Calculated properties

We ran transition-state theory on rev-vdW-DF2//r²SCAN+rVV10 (no better than guessing on published processes) on the initial uptake of HfCl4 after the inhibitor (dimethylamino)trimethylsilane (100 Pa; a layer with a one-molecule gap in each cell wherever it stays) on H-Si(100) (2×1, singly terminated dimer atoms) relative to a-SiO2 at a surface OH coverage of 4.1 nm⁻² (at 10 Pa precursor) (remark: this method missed its lab check on sticking probabilities; first steps on ideal surfaces, not a film's selectivity; one patch of a glass that a learned potential made; the limits are for a further step that takes 1 s or no time; the slab has a lower form; this approach missed its lab check on selectivity; uptake on SiO2 may be too high) and found that its lower limit of log10 of the uptake rate on H-terminated Si over that on SiO2 (150 °C) is -16.6, its lower limit of log10 of the uptake rate on H-terminated Si over that on SiO2 (250 °C) is -13.4, its upper limit of log10 of the uptake rate on H-terminated Si over that on SiO2 (150 °C) is -10.4 and its upper limit of log10 of the uptake rate on H-terminated Si over that on SiO2 (250 °C) is -8.4.